crystal & space group & theory & cell volume per atom [Å³/atom] \\
\hline
LiNa$_{2}$SbCl$_{6}$ & R3 & r2SCAN+rVV10 & 24.0 \\
Pa$_2$UO$_7$ & R$\bar{3}$m & DFT (r2SCAN) & 13.6 \\